Crystal & Case & Functional & Number of surviving N vacancies & Number of surviving Si vacancies & Total number of atoms left in interstitial, off-lattice or antisite positions & Number of replacement atoms (excluding antisites) & Final displacement of the primary knock-on atom [Å] \\
\hline
Si₃N₄ (silicon nitride) & N primary knock-on atom (PKA), β-Si3N4 structure, on a threefold axis, bonded to 3 Si, 182-atom cell at 0 K, kicked along [-0.81 1 -0.19 -0.42], 18° from pointing at a bonded neighbour, on a line that passes 0.6 Å from the Si atom 1.6 Å ahead, one trajectory after a recoil of 32.6 eV & r2SCAN molecular dynamics & 1 & 0.00 & 2 & 0.00 & 3.1 \\